Simulation summary

CoCuGa3 in P-3m1 was studied in DFT (r2SCAN), where its magnetization M equals 0.00 μB per atom. Within DFT (r2SCAN), interstitial hydrogen in Ge4Rh6Sm in P-6m2 (remark: 4f moments left out) is found to have a binding energy of an extra hydrogen atom to the host lattice of -0.35 eV, an effective volume of one added hydrogen atom of 2.6 Å3 and a net cell magnetic moment change ΔM for one added H atom of 0.00 μB. LiBiCr2O8 in C2 was studied in r²SCAN+rVV10, where its formation enthalpy equals -1.84 eV per atom. AgCuO2 in C2/m was studied in DFT (r2SCAN), where its magnetization M equals 0.00 μB per atom. Within DFT (PBE), the H-Si-NH-Si(O)-CN dimer structure at a strain of −1% is found to have a strain plus steric repulsion energy of 0.93 eV per dimer and an ionization energy of 6.25 eV. KLiO2Zn in C2/m was studied in DD-r²SCANH with spin-orbit coupling, where its theoretical band gap equals 5.59 eV. Within RPBE, GeNiPt in Pnma (compare: structure) is found to have a volume calculated with the RPBE functional of 14.26 A^3/atom and a formation energy computed using the RPBE functional of -0.332 eV per atom. Within DFT (r2SCAN), Mn3Ni4Sb3 in Imm2 is found to have a crystal density of 8.08 g/cm³, a formation energy with respect to competing phases of 50 meV per atom, a cohesive energy E_c of 3.89 eV per atom and an electronic density of states at the Fermi level N(E_F) of 0.41 per eV per atom. Within r²SCAN+rVV10, the (112) surface of D022 TaPd3 in I4/mmm is found to have a work function φ of 5.00 eV. Ge2O7SrZr in C2 was studied in DFT (r2SCAN), where its hydrogenic donor ionization energy E_D equals 67.06 meV, its donor Bohr radius equals 8.9 angstrom and its static permittivity ε_s in the screened Coulomb potential of a point charge equals 12.4. DyFeSi in P4/nmm was studied in DFT (r2SCAN), where its volume equals 18.0 A^3/atom. CuK2NbSe4 in Fddd was studied in r²SCAN+rVV10, where its volume equals 28.4 A^3/atom. Within r²SCAN+rVV10, an As2KRu2(0 0 1) slab in I4/mmm (alternative slab cut) is found to have a surface energy of 0.70 J/m2. AsCo2GeTh in I4mm was studied in DFT (r2SCAN) (remark: the magnetic order is undecided), where its magnetization M equals 0.36 μB per atom. AgAl5Se8 in F-43m was studied in r²SCAN+rVV10, where its theoretical band gap equals 1.05 eV. a half-Heusler yttrium platinum bismuthide(1 1 0) slab was studied in r²SCAN+rVV10, where its surface energy equals 1.31 J/m2.